First-principles data

- zinc-blende mercuric telluride: r2SCAN density ρ 7.68 g/cc, energy relative to competing phases -194 meV per atom, energy of cohesion 1.57 eV/atom, electronic DOS g(EF) 0.01 per eV per atom; vs experiment: density = 8.2 g/cm³ (zincblende), cohesive energy = 295 kJ/mol (heats of formation)
- potassium iron arsenide (KFe2As2) (I4/mmm): r2SCAN calculated electronic band gap 0.08 eV; vs experiment: band gap = 0 eV (a metal, no gap)
- potassium palladium iodide (K2PdI6) (P4/mnc): r2SCAN+rVV10 volume 36.5 Å³ per atom
- mercury thallium arsenide (HgTlAs) (Pnma): r2SCAN+rVV10 volume 25.4 Å³ per atom